{"compound": "gaseous GaMe2(OPh)", "system": "name: dimethyl(phenoxo)gallium", "method": "ωB97M-V without VV10//ωB97X-D3(BJ)", "permanent dipole moment (PDM) [D]": 2.40}
{"compound": "gaseous In(acac)", "system": "acac: acetylacetonato", "method": "PBE0-D3(BJ)", "dipole moment of the molecule, μ [D]": 1.73, "HOMO energy level [eV]": -6.55, "computed frontier orbital energy gap [eV]": 5.37, "zero-point vibrational energy [kJ mol⁻¹]": 293.3, "S°(298 K) [J/(mol K)]": 407, "calculated harmonic wavenumber of the strongest IR absorption band [cm⁻¹]": 1649}
{"compound": "two-atom system of uncharged Ar and Os in free space", "system": "lowest electronic state found, positive if the Os end is positive", "method": "scalar-relativistic r2SCAN", "dipole moment μ at an interatomic distance of 2.2 Å [D]": -3.01, "dipole moment μ at an interatomic distance of 2.4 Å [D]": -2.50, "dipole moment μ at an interatomic distance of 2.6 Å [D]": -1.99, "dipole moment μ at an interatomic distance of 2.8 Å [D]": -1.52, "dipole moment μ at an interatomic distance of 3 Å [D]": -1.12, "dipole moment μ at an interatomic distance of 3.25 Å [D]": -0.73}
{"compound": "gaseous WCl5(OMe2)", "method": "PBE0-D3(BJ)", "dipole moment of the molecule, μ [D]": 5.70, "HOMO energy level [eV]": -6.56, "computed frontier orbital energy gap [eV]": 2.38, "zero-point vibrational energy [kJ mol⁻¹]": 234.1, "S°(298 K) [J/(mol K)]": 518, "calculated harmonic wavenumber of the strongest IR absorption band [cm⁻¹]": 360}
{"compound": "gaseous Sb(CF3)2", "system": "name: bis(trifluoromethyl)antimony", "method": "ωB97M-V without VV10//ωB97X-D3(BJ)", "permanent dipole moment (PDM) [D]": 2.71}
{"compound": "gaseous Rh(hfac)3", "system": "hfac: hexafluoroacetylacetonato", "method": "PBE0-D3(BJ)", "dipole moment of the molecule, μ [D]": 0.00, "HOMO energy level [eV]": -8.10, "computed frontier orbital energy gap [eV]": 4.88, "zero-point vibrational energy [kJ mol⁻¹]": 540.8, "S°(298 K) [J/(mol K)]": 916, "calculated harmonic wavenumber of the strongest IR absorption band [cm⁻¹]": 1246}
{"compound": "gaseous cyclo[C(CHCH3)CHCHCHCH]", "method": "PBE0-D3(BJ)", "static dipole moment [D]": 1.51, "HOMO energy level [eV]": -6.20, "computed HOMO-LUMO gap (E_LUMO − E_HOMO) [eV]": 4.50, "ZPE [kJ mol⁻¹]": 332.2, "S°(298 K) [J/(mol K)]": 331}
{"compound": "gaseous IrF2Cl", "system": "name: chlorodifluoroiridium", "method": "ωB97M-V without VV10//ωB97X-D3(BJ)", "permanent dipole moment (PDM) [D]": 1.44}
{"compound": "gaseous Mo(HCOO)(OH)F2", "method": "ωB97X-D3(BJ)", "electric dipole magnitude [D]": 4.22}
{"compound": "gaseous CoCp(CO)2", "method": "PBE0-D3(BJ)", "static dipole moment [D]": 2.56, "HOMO energy level [eV]": -6.10, "computed HOMO-LUMO gap (E_LUMO − E_HOMO) [eV]": 5.17, "ZPE [kJ mol⁻¹]": 269.0, "S°(298 K) [J/(mol K)]": 399}
{"compound": "gaseous NiH(SiH3)(CO)3", "method": "ωB97X-D3(BJ)", "remark": "a species has a lower, rearranged form", "electric dipole magnitude [D]": 0.35}
{"compound": "gaseous W(CH3)F5", "method": "ωB97X-D3(BJ)", "electric dipole magnitude [D]": 1.99}